Calculated properties

With r2SCAN, we obtain for MnRuSi₂ in P4/mmm, tetragonal a B_0 of 259 GPa.
With r2SCAN, we obtain for Nb₃VSn₂C₂ in P3m1, trigonal a B_0 of 153 GPa.
Calculations on Y₃Fe₇Al₂ in R3̄m, rhombohedral with r2SCAN yield a B_0 of 94 GPa.
Calculations on Ca₂SnBi₂ in P6₃/mmc, hexagonal with r2SCAN+rVV10 yield a B_0 of 38 GPa.